* cubic Mn1 Ru1 V1 Zn1 (No. 216): r²SCAN (remark: doubtful) lattice constant a 5.976 Å
* trigonal ordered CaAuP₀.₅Sb₀.₅ (No. 156), point defect V_P[0], 24-atom host supercell: r²SCAN+SOC (remark: doubtful) N(E) within ~0.4 eV of E_F 0.162 states/eV per atom
* Sr2LaInTe4 (P2/m), Se substituting for Te (next to 2 In, 1 La and 3 Sr), 1 in 16: PET-OMat-S (machine-learned potential) energy of substitution -0.46 eV
* PtCuAl (P-3m1): EAM (force field) mean atomic volume 13.5 Å³/atom
* rhombohedral Ca4 In3 (No. 148): GGA-PBEsol elastic tensor component C33 76.31 GPa, elastic tensor component C44 19.34 GPa, VRH Poisson's ratio 0.251, longitudinal sound velocity v_l (polycrystalline) 3.877 km s⁻¹, transverse sound velocity v_t of the polycrystalline aggregate 2.236 km s⁻¹, Debye temperature (elastic) 241.9 K
* tetragonal hafnium monosulfide (HfS) (No. 109), (110)-oriented surface, thickness t = 11.9 Å: HSEsol calculated lowest direct bandgap 0.379 eV
* orthorhombic ordered Mg₀.₅Zn₀.₅In₂SiN₄ (No. 38): vdW-DF3-opt2 (remark: doubtful: it includes the strain energy of another functional's geometry) ΔH_mix relative to MgIn₂SiN₄ (I-42m) and ZnIn₂SiN₄ (I-42m) 0.472 meV per atom
* rhombohedral Al1 Ba1 Mg1 Pd1 (No. 160): r²SCAN+SOC N(E) within ~0.2 eV of E_F 0.708 states/eV per atom, mean carrier speed at the Fermi energy 4.627 10⁵ m/s
* tetragonal Ga2 La2 Sn1 (No. 127), point defect Cd_Sn, substituted fraction x = 1/6: r²SCAN energy of substitution 0.61 eV
* tetragonal Cu5 Ru1 Ti6 (No. 99), point defect V_Cu[0] (site 3 of 5), 48-atom host supercell: GGA-PBEsol N(E) within ~0.4 eV of E_F 0.725 states/eV per atom
* monoclinic Hf1 K1 O3 (No. 15): GGA-PBEsol E_f -2.54 eV atom⁻¹
* Al2 B1 P3, (100) film, slab thickness of about 7 Å, indexed in the ordered cell, P atoms nearest the surface replaced with Sb: HISS calculated VBM–CBM gap 1.10 eV